First-principles data

- tetragonal Au2O4Zn [I41/a, tetragonal]: DFT-r2SCAN magnetic moment 0.00 μB per atom
- rock-salt lead polonide: r2SCAN+rVV10 magnetic moment 0.00 μB per atom